{"compound": "a-Ga-Zn-O (cation ratio Ga:Zn = 1:1)", "system": "Zn atom (bonded to 5 O; to 4 O without the defect; 3.97 Å from the defect) at interstitial H (charge -1; as a hydroxyl; nearest metals Zn at 2.2 Å, Zn at 2.4 Å, Ga at 2.5 Å, Ga at 3.0 Å and Ga at 3.0 Å)", "method": "DFT (r2SCAN)", "remark": "not checked against measurements; a learned potential made the glass; metals trap two of the electrons; includes a lasting rearrangement of the glass; without the cell's charged background, about 0.2 eV higher per unit of positive charge; with the core hole its sign may differ", "initial-state Zn 1s core-level binding energy shift relative to the Zn average in the defect-free film [eV]": -0.12, "initial-state Zn 1s core-level binding energy shift relative to the same atom in the defect-free structure [eV]": -0.19}
{"compound": "a-InGaZnO (In:Ga:Zn = 2:3:1)", "system": "Zn atom (bonded to 4 O; 3.22 Å from the defect) at an O vacancy (charge 0; the missing O was bonded to 2 Ga and 1 Zn; nearest metals Ga at 1.5 Å, Zn at 1.8 Å, In at 2.5 Å, Ga at 3.0 Å and Zn at 3.2 Å)", "method": "DFT (r2SCAN)", "remark": "not checked against measurements; a learned potential made the glass; with the core hole its sign may differ", "initial-state Zn 1s core-level binding energy shift relative to the Zn average in the defect-free film [eV]": -0.23, "initial-state Zn 1s core-level binding energy shift relative to the same atom in the defect-free structure [eV]": -0.21}
{"compound": "a-In-Zn-O (cation ratio In:Zn = 1:5)", "system": "Zn atom (bonded to 4 O; 3.37 Å from the defect) at an O vacancy with one H 2.7 Å away (charge -1; as H on metal; the missing O was bonded to 4 Zn; the metals nearest to the vacant site are Zn at 1.6 Å, Zn at 1.7 Å, Zn at 1.7 Å, Zn at 2.8 Å and Zn at 3.1 Å)", "method": "DFT (r2SCAN)", "remark": "not checked against measurements; a learned potential made the glass; metals trap two of the electrons, and in HSE06 such forms are almost never as stable as charge +1; without the cell's charged background, about 0.2 eV higher per unit of positive charge; with the core hole its sign may differ", "initial-state Zn 1s core-level binding energy shift relative to the Zn average in the defect-free film [eV]": -0.12, "initial-state Zn 1s core-level binding energy shift relative to the same atom in the defect-free structure [eV]": 0.12}
{"compound": "low-density amorphous structure of InGaZnO4 at 5.53 grams per cubic centimetre", "system": "Zn atom (bonded to 5 O; 2.41 Å from the defect) at interstitial H (charge +1; as a hydroxyl; nearest metals Zn at 2.4 Å, Ga at 2.7 Å, Zn at 2.8 Å, Ga at 2.8 Å and Zn at 2.9 Å)", "method": "DFT (r2SCAN)", "remark": "not checked against measurements; a learned potential made the glass; without the cell's charged background, about 0.2 eV higher per unit of positive charge; with the core hole its sign may differ", "initial-state Zn 1s core-level binding energy shift relative to the Zn average in the defect-free film [eV]": -0.02, "initial-state Zn 1s core-level binding energy shift relative to the same atom in the defect-free structure [eV]": 0.27}